DFT results

With MACE-MPA-0 (machine-learned potential), we obtain for Cu4CrFeSn2S8 [I-4m2] a bulk modulus B_0 of 62 GPa. Calculations on Cr8Co [C2/m, No. 12] with PET-OMat-S (machine-learned potential) yield a V/N of 11 Å³/atom. Calculations on Mn substituting for Cu in Au3Cu [Pm-3m] (12.5% Mn) with r²SCAN yield a mean density of states in a window of roughly ±0.4 eV centred on E_F of 0.300 states/eV per atom, a spin polarisation of the electronic states near the Fermi level of -4.58 %, a total magnetic moment per cell of 4.808 μ_B and a largest single-site spin moment (m_max) of 4.460 μ_B. Calculations on a neutral zirconium vacancy (site 1 of 2) in ordered Zr0.75Ti0.25N [Cmmm, No. 65] (32-atom cell, from the pure elements) with r²SCAN yield a defect formation energy of 2.2 eV. With HISS, we obtain for TaWSe2Te2 [P3m1, No. 156] a mean density of states in a window of roughly ±0.4 eV centred on E_F of 0.317 states/eV per atom. With BEEF-vdW, we obtain for CdHgZnS3 [P2_1, No. 4] (remark: doubtful: it includes the strain energy of another functional's geometry) a ΔH_f of -0.5 eV/atom. With HSE, we obtain for gallium on the tin site in MgAg2SnTe4 [I-4, No. 82] (1 in 5) a calculated largest gap near E_F of 1.111 eV and a calculated occupied-unoccupied gap of 0.000 eV. With r²SCAN, we obtain for a neutral Mo vacancy (site 3 of 3) in NbMo11Al4 [I-42m] (32-atom cell) a mean outward relaxation of the nearest neighbours around the defect of -0.003 Å and a maximum host-atom displacement Δr_max of 0.080 Å. With v2-sregTM, we obtain for an Au5Zn2(110) slab [C2/c, No. 15] (9.1 Å film) a work function Φ of 4.8 eV. With rev-vdW-DF2, we obtain for neutral antisite niobium on the tantalum sublattice in ordered Ta0.5Nb0.5C [P4/nmm, No. 129] (32-atom cell) a mean density of states in a window of roughly ±0.4 eV centred on E_F of 0.345 states/eV per atom. With r²SCAN, we obtain for neutral antisite indium on the antimony sublattice (site 4 of 4) in In5AlAs2Sb4 [Pmm2, No. 25] (24-atom cell, from the pure elements) (remark: doubtful: it includes the strain energy of another functional's geometry) a defect formation energy of -0.1 eV. With GGA-PBEsol, we obtain for LiIn2BiSe2 [I-4m2, No. 119] a V/N of 29 Å³/atom. With SOGGA, we obtain for an isolated sheet of TaSn2PtSe8 [Pm, No. 6] (2 layers) a work function Φ of 5.2 eV. Calculations on the (0001) surface of D019 Co3Pt [P63/mmc] (8.2 Å film) with r²SCAN (remark: doubtful) yield a mean density of states in a window of roughly ±0.2 eV centred on E_F of 0.785 states/eV per atom and a spin polarisation of the electronic states near the Fermi level of -51.30 %. Calculations on TeSeO4 [C222_1, No. 20] with HSEsol yield a calculated E_g of 3.9 eV. Calculations on the (100) surface of MnPdNiGa [I-4m2] (7.6 Å film) with r²SCAN yield a surface formation energy of 1.7 J m-2.